Ca2Au2Al in C2/m by r2SCAN -> mean atoms-in-molecules (AIM) basin volume for Ca 14.9 Å^3, mean atoms-in-molecules (AIM) basin volume for Au 37.6 Å^3, mean atoms-in-molecules (AIM) basin volume for Al 12.1 Å^3
tetragonal Sr$_2$Cu$_4$ZnGa$_3$ in No. 115 by r2SCAN -> mean atoms-in-molecules (AIM) basin volume for Sr 18.4 Å^3, mean atoms-in-molecules (AIM) basin volume for Cu 18.3 Å^3, mean atoms-in-molecules (AIM) basin volume for Zn 17.7 Å^3, mean atoms-in-molecules (AIM) basin volume for Ga 20.0 Å^3
rhombohedral BaAlF$_6$ in No. 166 by r2SCAN -> mean atoms-in-molecules (AIM) basin volume for Ba 22.5 Å^3, mean atoms-in-molecules (AIM) basin volume for Al 3.0 Å^3, mean atoms-in-molecules (AIM) basin volume for F 13.8 Å^3
cubic perovskite potassium magnesium chloride by r2SCAN -> mean atoms-in-molecules (AIM) basin volume for K 22.4 Å^3, mean atoms-in-molecules (AIM) basin volume for Mg 5.4 Å^3, mean atoms-in-molecules (AIM) basin volume for Cl 31.6 Å^3
monoclinic K$_4$HCl$_2$F in No. 10 by r²SCAN+rVV10 -> mean atoms-in-molecules (AIM) basin volume for K 21.5 Å^3, mean atoms-in-molecules (AIM) basin volume for H 20.7 Å^3, mean atoms-in-molecules (AIM) basin volume for Cl 36.2 Å^3, mean atoms-in-molecules (AIM) basin volume for F 20.5 Å^3
trigonal Cs$_3$Cu$_2$HgCl$_9$ in No. 164 by r²SCAN+U+rVV10 -> mean atoms-in-molecules (AIM) basin volume for Cs 33.2 Å^3, mean atoms-in-molecules (AIM) basin volume for Cu 10.9 Å^3, mean atoms-in-molecules (AIM) basin volume for Hg 18.7 Å^3, mean atoms-in-molecules (AIM) basin volume for Cl 26.5 Å^3
Cs3AgSe2 in R-3c by r²SCAN+rVV10 -> mean atoms-in-molecules (AIM) basin volume for Cs 42.5 Å^3, mean atoms-in-molecules (AIM) basin volume for Ag 33.9 Å^3, mean atoms-in-molecules (AIM) basin volume for Se 45.6 Å^3
cubic Rb$_4$SrNp$_3$O$_{12}$ in No. 229 by r²SCAN+U -> mean atoms-in-molecules (AIM) basin volume for Rb 23.0 Å^3, mean atoms-in-molecules (AIM) basin volume for Sr 16.4 Å^3, mean atoms-in-molecules (AIM) basin volume for Np 14.1 Å^3, mean atoms-in-molecules (AIM) basin volume for O 15.0 Å^3
tetragonal LaNiPdSb$_2$ in No. 129 by r2SCAN -> mean atoms-in-molecules (AIM) basin volume for La 22.5 Å^3, mean atoms-in-molecules (AIM) basin volume for Ni 15.3 Å^3, mean atoms-in-molecules (AIM) basin volume for Pd 20.4 Å^3, mean atoms-in-molecules (AIM) basin volume for Sb 24.5 Å^3
monoclinic CoPt$_3$Bi$_8$ in No. 10 by r²SCAN+rVV10 -> mean atoms-in-molecules (AIM) basin volume for Co 14.7 Å^3, mean atoms-in-molecules (AIM) basin volume for Pt 24.0 Å^3, mean atoms-in-molecules (AIM) basin volume for Bi 27.3 Å^3
tetragonal MgCoCr$_4$O$_8$ in No. 119 by r²SCAN+U -> mean atoms-in-molecules (AIM) basin volume for Mg 5.2 Å^3, mean atoms-in-molecules (AIM) basin volume for Co 11.2 Å^3, mean atoms-in-molecules (AIM) basin volume for Cr 7.6 Å^3, mean atoms-in-molecules (AIM) basin volume for O 12.3 Å^3
rhombohedral Pa$_2$NpO$_7$ in No. 166 by r2SCAN -> mean atoms-in-molecules (AIM) basin volume for Pa 15.2 Å^3, mean atoms-in-molecules (AIM) basin volume for Np 15.5 Å^3, mean atoms-in-molecules (AIM) basin volume for O 12.8 Å^3
tetragonal Fr$_3$RbSe$_2$ in No. 115 by r²SCAN+rVV10 -> mean atoms-in-molecules (AIM) basin volume for Fr 45.9 Å^3, mean atoms-in-molecules (AIM) basin volume for Rb 32.3 Å^3, mean atoms-in-molecules (AIM) basin volume for Se 50.8 Å^3
monoclinic Ca$_2$InVO$_6$ in No. 14 by r2SCAN -> mean atoms-in-molecules (AIM) basin volume for Ca 11.4 Å^3, mean atoms-in-molecules (AIM) basin volume for In 11.1 Å^3, mean atoms-in-molecules (AIM) basin volume for V 6.1 Å^3, mean atoms-in-molecules (AIM) basin volume for O 12.8 Å^3
monoclinic Sn$_3$F$_8$ (tritin octafluoride) in No. 14 by r²SCAN+rVV10 -> mean atoms-in-molecules (AIM) basin volume for Sn 17.4 Å^3, mean atoms-in-molecules (AIM) basin volume for F 14.1 Å^3
triclinic C$_{26}$H$_{34}$Cl$_4$NOPPd in No. 1 by r²SCAN+rVV10 -> mean atoms-in-molecules (AIM) basin volume for N 11.3 Å^3, mean atoms-in-molecules (AIM) basin volume for H 6.6 Å^3, mean atoms-in-molecules (AIM) basin volume for Pd 19.3 Å^3, mean atoms-in-molecules (AIM) basin volume for C 9.9 Å^3, mean atoms-in-molecules (AIM) basin volume for P 13.1 Å^3, mean atoms-in-molecules (AIM) basin volume for O 14.2 Å^3
tetragonal YMnAu$_4$ in No. 123 by r2SCAN -> mean atoms-in-molecules (AIM) basin volume for Y 13.9 Å^3, mean atoms-in-molecules (AIM) basin volume for Mn 11.8 Å^3, mean atoms-in-molecules (AIM) basin volume for Au 22.0 Å^3
orthorhombic Sc$_2$MgRh$_2$ in No. 71 by r2SCAN -> mean atoms-in-molecules (AIM) basin volume for Sc 11.7 Å^3, mean atoms-in-molecules (AIM) basin volume for Mg 6.5 Å^3, mean atoms-in-molecules (AIM) basin volume for Rh 30.3 Å^3
La4Hf3O12 in P-1 by r2SCAN -> mean atoms-in-molecules (AIM) basin volume for La 18.4 Å^3, mean atoms-in-molecules (AIM) basin volume for Hf 10.6 Å^3, mean atoms-in-molecules (AIM) basin volume for O 14.4 Å^3
tetragonal HfPdGa$_2$ in No. 123 by r2SCAN -> mean atoms-in-molecules (AIM) basin volume for Hf 13.8 Å^3, mean atoms-in-molecules (AIM) basin volume for Pd 19.4 Å^3, mean atoms-in-molecules (AIM) basin volume for Ga 16.2 Å^3
YRh4Al3 in R-3m by r2SCAN -> mean atoms-in-molecules (AIM) basin volume for Y 12.8 Å^3, mean atoms-in-molecules (AIM) basin volume for Rh 21.9 Å^3, mean atoms-in-molecules (AIM) basin volume for Al 6.4 Å^3
orthorhombic K$_2$HgHCl$_5$ in No. 36 by r²SCAN+rVV10 -> mean atoms-in-molecules (AIM) basin volume for K 20.3 Å^3, mean atoms-in-molecules (AIM) basin volume for Hg 21.3 Å^3, mean atoms-in-molecules (AIM) basin volume for H 2.8 Å^3, mean atoms-in-molecules (AIM) basin volume for Cl 32.0 Å^3
orthorhombic K$_2$TlSnCl$_5$ in No. 36 by r²SCAN+rVV10 -> mean atoms-in-molecules (AIM) basin volume for K 22.1 Å^3, mean atoms-in-molecules (AIM) basin volume for Tl 32.0 Å^3, mean atoms-in-molecules (AIM) basin volume for Sn 22.5 Å^3, mean atoms-in-molecules (AIM) basin volume for Cl 32.3 Å^3
SrPtH3 in C2/c by r2SCAN -> mean atoms-in-molecules (AIM) basin volume for Sr 18.2 Å^3, mean atoms-in-molecules (AIM) basin volume for Pt 24.4 Å^3, mean atoms-in-molecules (AIM) basin volume for H 7.5 Å^3
tetragonal SrEuH$_2$Br$_2$ in No. 99 by r2SCAN -> mean atoms-in-molecules (AIM) basin volume for Sr 18.5 Å^3, mean atoms-in-molecules (AIM) basin volume for Eu 20.3 Å^3, mean atoms-in-molecules (AIM) basin volume for H 11.0 Å^3, mean atoms-in-molecules (AIM) basin volume for Br 33.4 Å^3
AgMg2WO6 in P1 by r2SCAN -> mean atoms-in-molecules (AIM) basin volume for Ag 15.1 Å^3, mean atoms-in-molecules (AIM) basin volume for Mg 4.8 Å^3, mean atoms-in-molecules (AIM) basin volume for W 8.8 Å^3, mean atoms-in-molecules (AIM) basin volume for O 13.4 Å^3
orthorhombic Zr$_3$RuCu in No. 63 by r2SCAN -> mean atoms-in-molecules (AIM) basin volume for Zr 16.5 Å^3, mean atoms-in-molecules (AIM) basin volume for Ru 24.7 Å^3, mean atoms-in-molecules (AIM) basin volume for Cu 17.5 Å^3
Ti4CuSnN2 in P-6m2 by r2SCAN -> mean atoms-in-molecules (AIM) basin volume for Ti 9.9 Å^3, mean atoms-in-molecules (AIM) basin volume for Cu 19.6 Å^3, mean atoms-in-molecules (AIM) basin volume for Sn 24.0 Å^3, mean atoms-in-molecules (AIM) basin volume for N 11.6 Å^3
orthorhombic SrCu$_2$Ga$_2$Al in No. 63 by r2SCAN -> mean atoms-in-molecules (AIM) basin volume for Sr 19.6 Å^3, mean atoms-in-molecules (AIM) basin volume for Cu 16.7 Å^3, mean atoms-in-molecules (AIM) basin volume for Ga 21.2 Å^3, mean atoms-in-molecules (AIM) basin volume for Al 12.2 Å^3
tetragonal ScPd$_{12}$Bi$_3$ in No. 123 by r2SCAN -> mean atoms-in-molecules (AIM) basin volume for Sc 10.0 Å^3, mean atoms-in-molecules (AIM) basin volume for Pd 16.9 Å^3, mean atoms-in-molecules (AIM) basin volume for Bi 18.7 Å^3
orthorhombic Ti$_5$VNi$_4$ in No. 51 by r2SCAN -> mean atoms-in-molecules (AIM) basin volume for Ti 10.8 Å^3, mean atoms-in-molecules (AIM) basin volume for V 17.2 Å^3, mean atoms-in-molecules (AIM) basin volume for Ni 16.6 Å^3
monoclinic MgSiS$_3$ in No. 11 by r²SCAN+rVV10 -> mean atoms-in-molecules (AIM) basin volume for Mg 5.7 Å^3, mean atoms-in-molecules (AIM) basin volume for Si 6.1 Å^3, mean atoms-in-molecules (AIM) basin volume for S 31.7 Å^3